Simulation summary

- WMoO6 (space group Cmm2): PET-OMAD-S (machine-learned potential) (remark: without LO-TO splitting) top optical phonon 1010 cm-1